Simulation summary

Q: What does GFN1-xTB (tight binding) give for CdPb3Te2Se2 (space group No. 8) (1 + 1 superlattice)?
A: The elastic Debye temperature is 198.0 K.

Q: What does MACE-MPA-0 (machine-learned potential) give for AlInGaSb3 (space group P-4m2) (1 + 1 superlattice)?
A: The elastic Debye temperature is 221.1 K.

Q: What does PET-OMat-S (machine-learned potential) give for Tl4EuSr (space group No. 187) (1 + 1 superlattice)?
A: The elastic Debye temperature is 132.5 K.

Task: estimate the EAM (force field) result for NiCo3 (space group No. 44).
Answer: elastic Debye temperature 418.4 K

Q: What does SevenNet-l3i5 (machine-learned potential) give for Zn4TeSeS2 (space group No. 8) (1 + 1 superlattice)?
A: The elastic Debye temperature is 243.0 K.

Task: estimate the DFT-PBEsol result for Ru4NbTaSc2 (space group No. 123) (1 + 1 superlattice).
Answer: elastic Debye temperature 424.3 K

Q: What does PET-OMat-S (machine-learned potential) give for RhNiCu (space group Imm2)?
A: The elastic Debye temperature is 378.7 K.

Task: estimate the SevenNet-l3i5 (machine-learned potential) result for Ru2SiP (space group Pmc21).
Answer: elastic Debye temperature 388.8 K

Q: What does PET-OMat-S (machine-learned potential) give for Pt2La2SiGe (space group No. 44) (1 + 1 superlattice)?
A: The elastic Debye temperature is 184.2 K.

Task: estimate the MACE-MPA-0 (machine-learned potential) result for AlGa3N2P2 (space group No. 8).
Answer: elastic Debye temperature 410.0 K

Task: estimate the DFT-PBEsol result for CuAu-ordered Ga2SbAs (space group P-4m2) (1 + 1 superlattice) (remark: doubtful).
Answer: elastic Debye temperature 272.8 K

Task: estimate the PET-OMAD-S (machine-learned potential) result for TiNbTaCN2 (space group No. 6) (1 + 1 superlattice).
Answer: elastic Debye temperature 576.9 K

Task: estimate the PET-OMat-S (machine-learned potential) result for PbGePAs (space group No. 8).
Answer: elastic Debye temperature 190.5 K

Q: What does PET-OMat-S (machine-learned potential) give for NiCoGeSi (space group No. 6)?
A: The elastic Debye temperature is 442.1 K.

Task: estimate the PET-OMAD-S (machine-learned potential) result for PbSnCSi (space group No. 25) (1 + 1 superlattice).
Answer: elastic Debye temperature 245.7 K

Task: estimate the PET-OMat-S (machine-learned potential) result for SnPdCu2 (space group No. 31).
Answer: elastic Debye temperature 267.7 K

Q: What does PET-OMAD-S+D3(BJ) (machine-learned potential) give for MgSiS3 (space group No. 9)?
A: The elastic Debye temperature is 297.9 K.

Q: What does DFT-PBEsol give for Al2ScLaO6 (space group No. 123) (1 + 1 superlattice)?
A: The elastic Debye temperature is 737.0 K.

Q: What does DFT (LDA) give for InScGaAlO6 (space group R3) (1 + 1 superlattice)?
A: The elastic Debye temperature is 614.4 K.

Q: What does DFT-PBEsol give for WSiGe (space group No. 123) (1 + 1 superlattice)?
A: The elastic Debye temperature is 533.1 K.

Q: What does PET-OMat-S (machine-learned potential) give for VWO4 (space group No. 30)?
A: The elastic Debye temperature is 442.1 K.

Q: What does PET-OMAD-S (machine-learned potential) give for BiBa4Sb (space group No. 107) (1 + 1 superlattice)?
A: The elastic Debye temperature is 147.5 K.

Q: What does WC give for MgCdO2 (space group P-4m2)?
A: The elastic Debye temperature is 319.8 K.

Task: estimate the PET-OMat-S (machine-learned potential) result for IrAgCo6 (space group No. 187) (1 + 1 superlattice).
Answer: elastic Debye temperature 363.3 K